DFT results

When the gas-phase dissociation Ti(CF3)(OMe)3⁺ → Ti(CF3)(OMe)2 + OCH3⁺ (rearranged) is calculated with ωB97M-V//ωB97X-D3(BJ) (remark: not checked against measurements), the dissociation energy at 0 K is 2.24 eV.
When CrSi2-type NbGe2 (after r2SCAN structural relaxation) is calculated with HSE06, the product ρλ of resistivity and mean free path (constant mean free path, along a) is 17.9 ×10⁻¹⁶ Ω m², the product ρλ of resistivity and mean free path (constant mean free path, along c) is 18.1 ×10⁻¹⁶ Ω m² and the product ρλ of resistivity and mean free path (constant mean free path, from the conductivity's mean over directions) is 17.9 ×10⁻¹⁶ Ω m².
When the gas-phase dissociation AlMe2(OSiH3) → AlMe(OSiH3) + CH3 is calculated with ωB97M-V//ωB97X-D3(BJ) (remark: not checked against measurements), the bond dissociation energy at 0 K is 3.62 eV.
We ran detailed balance with unit sticking on r2SCAN+rVV10//rev-vdW-DF2 on WOF2 on tetragonal WSi2(112) with Si termination (remark: the same calculation in rev-vdW-DF2 missed its lab check on binding energies; some starts fell apart, so it may be short-lived) and found that its log10 of the desorption rate constant in s⁻¹ (200 °C) is -22.5, its log10 of the desorption rate constant in s⁻¹ (300 °C) is -15.4 and its log10 of the desorption rate constant in s⁻¹ (400 °C) is -10.5.
When the gas-phase ion-pair formation e⁻ + SiF3(NEt2) → SiF2(NEt2)⁺ + F⁻ + e⁻ is calculated with B2GP-PLYP-D3(BJ)//ωB97X-D3(BJ) (remark: not checked against measurements), the thermochemical threshold energy at 0 K is 10.45 eV.
We ran LAK on r2SCAN geometries on an O atom (bonded to 1 In and 2 Ga; 2.66 Å from the defect) at an O vacancy (charge +2; the missing O was bonded to 2 Ga and 2 Zn; nearest metals Zn at 2.1 Å, Ga at 2.3 Å, Ga at 2.4 Å, Zn at 2.4 Å and Ga at 2.9 Å) in low-density a-InGaZnO4 model with ρ = 5.53 g·cm⁻³ (remark: such values missed their lab check; a learned potential made the glass) and found that its quadrupole coupling C_Q of ¹⁷O is 4.69 MHz.
When an M-phase (P21/c) Hf0.5Zr0.5O2 (-101) film with 8 layers of metal ions and vacuum on both sides (Hf/Zr alternating plane by plane, 1×2 in-plane cell, unpassivated) is calculated with one-shot HSE06 on r2SCAN+rVV10 orbitals and geometries (remark: not checked against measurements; the k-mesh can miss a band edge), the electron affinity (from the bulk band edge, mean of both faces) is 1.98 eV.
When the gas-phase reaction TeCl(NHMe) → TeCl + NHMe is calculated with PBE0-D3(BJ), the Te-N distance to the leaving ligand in the reactant is 1.963 Å, the total Wiberg-Mayer bond order to the leaving ligand is 1.03, the relaxed force constant of the bond that breaks is 303 N/m, the Bader charge on the leaving ligand in the reactant is -0.38 e and the electronic dissociation energy to unrelaxed fragments is 255 kJ/mol.
We ran TASK on r2SCAN geometries on InGaZnO4 (R3m) with Hf on 11.1% of the In sites (1.4×10²¹ cm⁻³) (crystal with Ga and Zn in separate layers, periodic array of neutral dopants, at the undoped r2SCAN lattice, site symmetry m, no spin-orbit coupling) (remark: the same calculation in HSE06 missed its lab check; another form is close in energy, and other methods may prefer it) and found that its rise of the absorption edge (undoped host with as many electrons in rigid bands) is 1.265 eV, its optical effective mass (undoped host with as many electrons in rigid bands) is 0.476 m_e and its unscreened plasma energy (undoped host with as many electrons in rigid bands) is 1.99 eV.
When the reaction [C5H7O2]* + Ru(tmm)(CO)3 → [C5H7O2]Ru(tmm)(CO)2* + CO (Ru(tmm)(CO)3 = tricarbonyl(trimethylenemethane)ruthenium) at a full inhibitor layer of acetylacetone (enol) (bound by Hacac + OH* → C5H7O2* + H2O; 3.3 per nm²) on a-HfO2 (6.7 OH/nm²) (1.19 nm² supercell) is calculated with r2SCAN+rVV10 (remark: not checked against measurements; one patch of a glass that a learned potential made), the transition-state energy (relative to the separated reactants) is 1.82 eV, the activation barrier (from the adsorbed state) is 2.36 eV, the reaction energy (from the separated reactants to the adsorbed products) is 1.34 eV and the reaction energy (from the separated reactants to the separated products) is 1.42 eV.
When GaAs (F-43m) with Cd on 3.7% of the Ga sites (8.1×10²⁰ cm⁻³) (periodic array of neutral dopants, at the undoped r2SCAN lattice, no spin-orbit coupling) is calculated with HSE06 on r2SCAN geometries (remark: this method missed its lab check), the rise of the absorption edge (undoped host with as many holes in rigid bands) is 0.480 eV, the optical effective mass (undoped host with as many holes in rigid bands) is 0.408 m_e and the unscreened plasma energy (undoped host with as many holes in rigid bands) is 1.66 eV.
We ran RPBE + defect scattering theory on Mg_{Ru} in tetragonal Ru2Al3 intermetallic (I4/mmm, tetragonal) (remark: not checked against measurements) and found that its residual resistivity in the dilute limit (averaged over directions) is 32.1 μΩ cm per at.%.
When C on O's site in alpha-Al2O3 (R-3c) (charge +2, C1 symmetry) is calculated with HSE06 at r2SCAN's lattice, the mean distance from C to 2 O neighbours (for the defect's C) is 1.539 Å.
We ran r2SCAN on HSE06 geometries on V_{N} in aluminum nitride AlN (charge 0, spin 1/2, about Cs symmetry, nucleus: N with 4 Al at 1.88 to 1.90 Å, 3.59 Å from the atom with the most spin, mean of 2 alike) (remark: in a test radical the isotropic part was over 25% off the all-electron value) and found that its isotropic ¹⁴N hyperfine coupling a is 9.78 MHz and its axial ¹⁴N hyperfine coupling b (A∥ = a + 2b) is 1.10 MHz.
We ran optB86b-vdW on r2SCAN geometries on Ru_{Si} in orthorhombic nickel silicide NiSi (Pnma, orthorhombic) (chemical-potential range limited by precipitation of the pure elements or by vacancies forming spontaneously, without other compounds as competing phases) (remark: not checked against measurements) and found that its solution energy (Ni-rich, Ru from bulk Ru) is 1.48 eV and its solution energy (Si-rich, Ru from bulk Ru) is 2.46 eV.
We ran PBEsol (partly with r2SCAN force constants) + T-matrix and Boltzmann transport on P_{i} in magnesium oxide MgO (+3 charge state, excluding phonon scattering by free carriers) (remark: the same calculation in r2SCAN missed its lab check on dopants that give free carriers; the defect's scattering is probably a little low) and found that its lattice thermal conductivity at 300 K (1e17 defects/cm³) is 54.2 W/(m K), its lattice thermal conductivity at 300 K (1e18 defects/cm³) is 53.6 W/(m K), its lattice thermal conductivity at 300 K (1e19 defects/cm³) is 49.0 W/(m K), its lattice thermal conductivity at 300 K (1e20 defects/cm³) is 30.0 W/(m K) and its lattice thermal conductivity at 300 K (1e21 defects/cm³) is 11.5 W/(m K).
We ran r2SCAN+rVV10 on the reaction GeH4(g) + Cl* → H* + GeH3Cl(g) (exchange with a surface group; the two bonds swap partners) at a surface Si atom on Cl-terminated Si(001)-(2×1) under −3.0% in-plane strain (2.22 nm² surface cell) (remark: not checked against measurements) and found that its activation barrier (from the adsorbed state) is 1.77 eV, its transition-state energy (relative to the separated reactants) is 1.63 eV and its reverse barrier (from the adsorbed products) is 1.16 eV.
When rhombohedral lithium silver germanide Li2AgGe (R-3m, rhombohedral) (after r2SCAN structural relaxation) is calculated with LAK, the product ρλ of resistivity and mean free path (constant mean free path, along a) is 17.1 ×10⁻¹⁶ Ω m², the product ρλ of resistivity and mean free path (constant mean free path, along c) is 74.5 ×10⁻¹⁶ Ω m² and the product ρλ of resistivity and mean free path (constant mean free path, from the conductivity's mean over directions) is 23.1 ×10⁻¹⁶ Ω m².
When the gas-phase dissociation Ti(OMe)4(OH2)⁺ → Ti(OMe)4⁺ + H2O is calculated with ωB97M-V//ωB97X-D3(BJ) (remark: not checked against measurements), the dissociation energy at 0 K is 0.83 eV.
We ran rev-vdW-DF2 on BHOH_ads on molybdenum (321) and found that its net Bader charge on the adsorbate is -0.75 e, its work function change on adsorption (one adsorbate per 1.11 nm²) is -0.35 eV and its highest harmonic wavenumber of the adsorbate is 3537 cm-1.
When O_{i} in cubic hafnium nitride HfN (Fm-3m, cubic) (H2O/H2 atmosphere at 1 bar per gas, in the absence of compound formation) is calculated with r2SCAN+rVV10 on rescaled r2SCAN geometries (remark: not checked against measurements), the log10 of the solubility in O atoms per host atom (100 °C) is -22.3, the log10 of the solubility in O atoms per host atom (400 °C) is -13.5 and the log10 of the solubility in O atoms per host atom (800 °C) is -9.3.
We ran ωB97M-V//ωB97X-D3(BJ) on gaseous Ni(EtCp)H (name: (ethylcyclopentadienyl)hydridonickel) (remark: not checked against measurements; the double hybrid and the other functionals disagree) and found that its vertical electron affinity is 1.02 eV and its adiabatic electron affinity is 1.25 eV.
When a shorted capacitor of tetragonal (P4mm) PbTiO3 (001) between RuO2-ended SrRuO3(001) electrodes (13 cation planes thick, ending in PbO, cubic perovskite SrRuO3 strained to fit the film, abrupt single-domain model, at the interface that the polarization points toward) is calculated with r2SCAN+rVV10 (remark: not checked against measurements), the areal density of contacts from the film's O to the electrode's Ru is 6.6 per nm², the shortest length of contacts from the film's O to the electrode's Ru is 2.09 Å, the mean length of contacts from the film's O to the electrode's Ru is 2.09 Å, the areal density of contacts from the film's Pb to the electrode's Ru is 26.6 per nm², the shortest length of contacts from the film's Pb to the electrode's Ru is 3.29 Å and the mean length of contacts from the film's Pb to the electrode's Ru is 3.29 Å.
When tetrakis(dimethylamido)hafnium adsorbed on a full inhibitor layer of butanethiol (bound by BuSH + OH* → C4H9S* + H2O; 5.7 per nm²) on wz-CoO(0001) with 5.7 bridging OH nm⁻², as a model of the native oxide on cobalt (1.40 nm² supercell) is calculated with optB88-vdW//r2SCAN+rVV10 (remark: not checked against measurements; this method nearly closes the oxide's gap), the molecular adsorption energy (negative if bound) is -0.78 eV.
When an O atom (neighbours Zn at 1.86 Å (which has 3 O), Ga at 1.90 Å (4 O), Zn at 1.99 Å (4 O), Zn at 2.07 Å (3 O); 2.73 Å from the defect) at an O vacancy holding one H (charge +1; as H on metal; the missing O was bonded to 1 Ga and 2 Zn; nearest metals Ga at 1.8 Å, Zn at 1.9 Å, Zn at 2.3 Å, Zn at 2.6 Å and Ga at 3.3 Å) in amorphous In-Ga-Zn-O (In:Ga:Zn = 1:3:6) is calculated with r2SCAN ΔSCF (remark: not checked against measurements; a learned potential made the glass; without the cell's charged background, about 0.2 eV higher per unit of positive charge), the core-level O 1s binding-energy shift (relative to its element's mean in the defect-free film) is 0.89 eV.
When Zn_i in amorphous WN (largest interstitial voids as initial sites, relaxed, arithmetic mean over sites) is calculated with r2SCAN (remark: a learned potential made the glass), the Bader charge of Zn (at rest) is 0.70 e, the Bader volume of Zn (at rest) is 11.0 Å³, the magnetic moment of Zn (at rest) is 0.0 μB and the distance from Zn to its nearest atom (at rest) is 2.04 Å.
When the C40 VSi2(0001) / 7 atomic planes of N-terminated rock-salt TiN(111) / C40 VSi2(0001) junction (films in order from the bottom, supercell of 3/7/3 surface cells, strained ≤ 0.6% to match, close-packed rows of each film at 18° then 18° to those of the film below) is calculated with r2SCAN + Landauer transport (remark: this method missed its lab check on sharp joins of pure metals; an idealized interface; its magnetic state is unsure; a lower structure may exist), the specific resistance of one spin channel alone (spin up) is 18.7 fΩ m² and the specific resistance of one spin channel alone (spin down) is 16.6 fΩ m².
We ran transition-state theory on rev-vdW-DF2 with r2SCAN+rVV10's prefactor on a single Si adatom on bare GaN(10-10) (remark: the same calculation in r2SCAN+rVV10 missed its lab check on barriers; the adatom is metastable, as it's lower once it enters or rearranges the surface; the prefactor is assumed, and may be tenfold off) and found that its rate per path of hopping in the easiest direction (25 °C) is 430000 s⁻¹, its rate per path of hopping in the easiest direction (100 °C) is 1e+07 s⁻¹, its rate per path of hopping in the easiest direction (250 °C) is 3.9e+08 s⁻¹ and its rate per path of hopping in the easiest direction (400 °C) is 2.9e+09 s⁻¹.
When In_Si at the ESF on the (111) plane in cubic SiC (F-43m, cubic) (in the q = -1 charge state) is calculated with r2SCAN, the Bader charge of In (on the site nearest the fault plane) is 1.27 e, the distance from In to its nearest atom (on the site nearest the fault plane) is 2.128 Å, the Bader charge of In (far from the fault) is 1.24 e and the distance from In to its nearest atom (far from the fault) is 2.123 Å.
When Zn in place of one Al atom 2.2 Å below the Al/Rh-terminated RhAl(110) surface is calculated with rev-vdW-DF2 (remark: this method missed its lab check on pure metals), the substitution energy (Zn taken from solid Zn, Al returned to solid Al) is 1.27 eV and the segregation energy (from the like site 4.3 Å deep, negative if this site is favored) is 0.15 eV.
We ran ωB97M-V//ωB97X-D3(BJ) on gaseous GeMe2(CH2tBu) (name: dimethyl(neopentyl)germanium) (remark: not checked against measurements) and found that its adiabatic ionization energy is 5.98 eV.
We ran DD-PBE0 on the N dopant at the O site of amorphous Ga-Zn-O with cation ratio Ga:Zn = 2:1 (O site, originally CN = 3 with r(O–Ga) = 1.86, 1.92, 2.02 Å) (remark: a learned potential made the glass; not checked against measurements, and a related check on crystals missed; a single hole may be bound too weakly; one site in one model; includes a lasting rearrangement of the glass) and found that its effective correlation energy U is 0.23 eV.